Computed values

Task: estimate the B2GP-PLYP-D3(BJ)//ωB97X-D3(BJ) result for the gas-phase dissociative ionization e⁻ + CoCl2(OMe2) → CoCl(OMe2) + Cl⁺ + 2 e⁻ (remark: not checked against measurements; spin-contaminated).
Answer: thermochemical reaction threshold ΔE(0 K) 16.55 eV

Q: What does CCSD(T)//ωB97X-D3(BJ) give for Si(SiCl3)⁻ formation by electron attachment to gas-phase Si(SiCl3)Cl with loss of a neutral chlorine atom (remark: not checked against measurements)?
A: The thermochemical reaction threshold ΔE(0 K) is 1.70 eV.

Q: What does ωB97M-V//ωB97X-D3(BJ) give for the gas-phase dissociative electron attachment e⁻ + ZrCl2(OMe)2 → ZrCl2(OMe)⁻ + OCH3 (remark: not checked against measurements)?
A: The thermochemical reaction threshold ΔE(0 K) is 3.93 eV.

Task: estimate the PBE0-D3(BJ)//ωB97X-D3(BJ) result for the SnCl2(NCO) + Cl⁻ channel of DEA to gaseous SnCl3(NCO) (remark: not checked against measurements).
Answer: thermochemical reaction threshold ΔE(0 K) -0.01 eV

Q: What does CCSD(T)//ωB97X-D3(BJ) give for dissociative electron attachment to gas-phase OsF yielding F⁻ and Os (remark: not checked against measurements; includes a large, rough spin-orbit shift)?
A: The thermochemical reaction threshold ΔE(0 K) is 0.90 eV.

Q: What does r2SCAN-D4//ωB97X-D3(BJ) give for the Bi⁺ + NH2 + 2e⁻ product channel in the electron ionization of gas-phase Bi(NH2) (remark: not checked against measurements; an atom's spin-orbit lowering may be too small)?
A: The thermochemical reaction threshold ΔE(0 K) is 9.44 eV.

Task: estimate the ωB97M-V//ωB97X-D3(BJ) result for the reaction BBr3(CO)(g) + e⁻ → BBr3(g) + CO⁺(g) + 2e⁻ (remark: not checked against measurements).
Answer: thermochemical reaction threshold ΔE(0 K) 14.21 eV

Q: What does B2GP-PLYP-D3(BJ)//ωB97X-D3(BJ) give for the gas-phase dissociative ionization e⁻ + GeH2(iPr) → GeH(iPr) + H⁺ + 2 e⁻ (remark: not checked against measurements)?
A: The thermochemical reaction threshold ΔE(0 K) is 15.94 eV.

Q: What does CCSD(T)//ωB97X-D3(BJ) give for H-atom loss on electron ionization of gaseous SiHF3 (products: SiF3⁺ + H + 2 e⁻) (remark: not checked against measurements)?
A: The thermochemical reaction threshold ΔE(0 K) is 13.37 eV.

Task: estimate the PBE0-D3(BJ)//ωB97X-D3(BJ) result for the gas-phase dissociative ionization e⁻ + InHMe2 → InMe2 + H⁺ + 2 e⁻ (remark: not checked against measurements).
Answer: thermochemical reaction threshold ΔE(0 K) 16.52 eV

Q: What does PBE0-D3(BJ)//ωB97X-D3(BJ) give for Rh(OAc)2⁻ formation by electron attachment to gas-phase RhH(OAc)2 with loss of a neutral hydrogen atom (remark: not checked against measurements)?
A: The thermochemical reaction threshold ΔE(0 K) is 0.96 eV.

Task: estimate the CCSD(T)//ωB97X-D3(BJ) result for the gas-phase ion-pair formation e⁻ + IrCp(C2H4) → Ir(C2H4)⁺ + Cp⁻ + e⁻ (remark: not checked against measurements).
Answer: thermochemical reaction threshold ΔE(0 K) 9.79 eV

Task: estimate the ωB97M-V//ωB97X-D3(BJ) result for the gas-phase dissociative electron attachment e⁻ + CF3CH=CF2 → CF2=CH⁻ + CF3 (parent molecule: 1,1,3,3,3-pentafluoropropene) (remark: not checked against measurements).
Answer: thermochemical reaction threshold ΔE(0 K) 2.89 eV

Task: estimate the PBE0-D3(BJ)//ωB97X-D3(BJ) result for the gas-phase dissociative electron attachment e⁻ + B(CH2Ph)Cl2 → B(CH2Ph)Cl + Cl⁻ (remark: not checked against measurements).
Answer: thermochemical reaction threshold ΔE(0 K) 1.62 eV

Task: estimate the ωB97M-V//ωB97X-D3(BJ) result for Cl-atom loss on electron ionization of gaseous PCl2 (products: PCl⁺ + Cl + 2 e⁻) (remark: not checked against measurements).
Answer: thermochemical reaction threshold ΔE(0 K) 12.43 eV

Task: estimate the CCSD(T)//ωB97X-D3(BJ) result for the gas-phase dissociative electron attachment e⁻ + ReO2(NH2) → ReO2 + NH2⁻ (remark: not checked against measurements; some of this molecule's thresholds have a large triples correction).
Answer: thermochemical reaction threshold ΔE(0 K) 3.95 eV

Q: What does ωB97M-V//ωB97X-D3(BJ) give for the gas-phase dissociative electron attachment e⁻ + AlH(OEt) → Al(OEt) + H⁻ (remark: not checked against measurements)?
A: The thermochemical reaction threshold ΔE(0 K) is 0.53 eV.

Task: estimate the PBE0-D3(BJ)//ωB97X-D3(BJ) result for the gas-phase dissociative ionization e⁻ + Rh(thd)(CO) → Rh(thd) + CO⁺ + 2 e⁻ (thd: 2,2,6,6-tetramethyl-3,5-heptanedionato) (remark: not checked against measurements; a ground state's spin is unsure).
Answer: thermochemical reaction threshold ΔE(0 K) 16.39 eV

Task: estimate the r2SCAN-D4//ωB97X-D3(BJ) result for the gas-phase dissociative electron attachment e⁻ + Si(vinyl)F → SiF⁻ + C2H3 (remark: not checked against measurements).
Answer: thermochemical reaction threshold ΔE(0 K) 2.41 eV

Task: estimate the CCSD(T)//ωB97X-D3(BJ) result for the gas-phase dissociative electron attachment e⁻ + GeH2FCl → GeH2F⁻ + Cl (remark: not checked against measurements).
Answer: thermochemical reaction threshold ΔE(0 K) 2.18 eV

Task: estimate the ωB97M-V//ωB97X-D3(BJ) result for the gas-phase dissociative ionization e⁻ + SnEt3 → SnEt2 + C2H5⁺ + 2 e⁻ (remark: not checked against measurements).
Answer: thermochemical reaction threshold ΔE(0 K) 9.52 eV

Q: What does CCSD(T)//ωB97X-D3(BJ) give for the IrF2(OH) + F⁻ channel of DEA to gaseous IrF3(OH) (remark: not checked against measurements)?
A: The thermochemical reaction threshold ΔE(0 K) is 0.34 eV.

Task: estimate the r2SCAN-D4//ωB97X-D3(BJ) result for the gas-phase ion-pair formation e⁻ + Pt(C2H4)(CO)3 → Pt(CO)3⁻ + C2H4⁺ + e⁻ (remark: not checked against measurements).
Answer: thermochemical reaction threshold ΔE(0 K) 8.98 eV

Q: What does B2GP-PLYP-D3(BJ)//ωB97X-D3(BJ) give for the gas-phase dissociative electron attachment e⁻ + Te(tBu)F → TeF⁻ + tBu (remark: not checked against measurements)?
A: The thermochemical reaction threshold ΔE(0 K) is 0.05 eV.